DFT results

1. CH3C(CH)C(CH2)CH2* + O* -> CH3C(C)C(CH2)CH2* + OH* on Ru (10-15): r²SCAN+rVV10//rev-vdW-DF2 (remark: not checked against measurements) reaction energy at infinite separation of the adsorbed species -0.30 eV
2. two-atom system of uncharged Ar and I in free space, head-on impact, CM-frame energies, lowest electronic state obtained: scalar-relativistic Hartree-Fock (remark: not checked against measurements) r_min at 1000 eV 0.602 Å, r_min at 3000 eV 0.4054 Å
3. surface dissociation step SiCl3CH2CHCH2* + * → SiCl2CH2CHCH2* + Cl* on Co/Si-terminated CoSi(100): r²SCAN+rVV10//rev-vdW-DF2 (remark: the same calculation in rev-vdW-DF2 missed its lab check; DFT didn't follow the whole path; the slab's lower magnetic state isn't used) apparent activation barrier, referenced to the gas-phase reactant -1.56 eV
4. gaseous GeMe3(O2CH), name: (formato)trimethylgermane: B2GP-PLYP-D3(BJ)//ωB97X-D3(BJ) (remark: not checked against measurements) IE_v 10.38 eV, adiabatic IP 9.14 eV